Computed values

DFT (r2SCAN) gives Sc5TiCu4 (P4/mmm) an ωp of 3.35 eV, a Fermi velocity vF (rms) of 3.17 ×10⁵ m/s, a ρ·λ of 15.4 ×10⁻¹⁶ Ω m², a lowest Drude plasma frequency of 2.10 eV, a plasma frequency along the direction where it is highest of 3.83 eV and a ρ0λ along the best axis of 12.5 ×10⁻¹⁶ Ω m². DFT (r2SCAN) predicts that LaRu₂Si₂ (No. 139) has an ωp of 4.19 eV, a Fermi velocity vF (rms) of 5.73 ×10⁵ m/s, a ρ·λ of 16.8 ×10⁻¹⁶ Ω m², a lowest Drude plasma frequency of 3.37 eV, a plasma frequency along the direction where it is highest of 5.49 eV and a ρ0λ along the best axis of 10.3 ×10⁻¹⁶ Ω m². DFT (r2SCAN) predicts that YIr3B2 (P6/mmm) has an ωp of 4.37 eV, a Fermi velocity vF (rms) of 5.76 ×10⁵ m/s, a ρ·λ of 15.7 ×10⁻¹⁶ Ω m², a lowest Drude plasma frequency of 3.37 eV, a plasma frequency along the direction where it is highest of 5.88 eV and a ρ0λ along the best axis of 9.03 ×10⁻¹⁶ Ω m². DFT (r2SCAN) gives Mo2P3 (P-6m2) an ωp of 2.72 eV, a Fermi velocity vF (rms) of 4.81 ×10⁵ m/s, a ρ·λ of 34.3 ×10⁻¹⁶ Ω m², a lowest Drude plasma frequency of 0.75 eV, a plasma frequency along the direction where it is highest of 3.29 eV and a ρ0λ along the best axis of 24.1 ×10⁻¹⁶ Ω m². DFT (r2SCAN) predicts that Ca₄CuAu (No. 15) has an ωp of 3.05 eV, a Fermi velocity vF (rms) of 3.95 ×10⁵ m/s, a ρ·λ of 22.6 ×10⁻¹⁶ Ω m², a lowest Drude plasma frequency of 2.89 eV, a plasma frequency along the direction where it is highest of 3.34 eV and a ρ0λ along the best axis of 18.7 ×10⁻¹⁶ Ω m². DFT (r2SCAN) gives Zr3Ni2RhAl3 (P-62m) an ωp of 3.35 eV, a Fermi velocity vF (rms) of 3.52 ×10⁵ m/s, a ρ·λ of 15.9 ×10⁻¹⁶ Ω m², a lowest Drude plasma frequency of 2.10 eV, a plasma frequency along the direction where it is highest of 4.98 eV and a ρ0λ along the best axis of 7.29 ×10⁻¹⁶ Ω m². DFT (r2SCAN) gives Ca2NiZn4Ga3 (P-4m2) an ωp of 5.07 eV, a Fermi velocity vF (rms) of 6.47 ×10⁵ m/s, a ρ·λ of 13.3 ×10⁻¹⁶ Ω m², a lowest Drude plasma frequency of 3.83 eV, a plasma frequency along the direction where it is highest of 5.60 eV and a ρ0λ along the best axis of 10.9 ×10⁻¹⁶ Ω m². DFT (r2SCAN) gives Zr₂Au₂Ga₃ (No. 63) an ωp of 2.88 eV, a Fermi velocity vF (rms) of 3.88 ×10⁵ m/s, a ρ·λ of 26.7 ×10⁻¹⁶ Ω m², a lowest Drude plasma frequency of 2.67 eV, a plasma frequency along the direction where it is highest of 3.05 eV and a ρ0λ along the best axis of 22.3 ×10⁻¹⁶ Ω m².